Simulation summary

trigonal RbLiIrCl6 (rubidium lithium iridium chloride) (P-31c); GGA-PBEsol; volume: 27.7 Å³/atom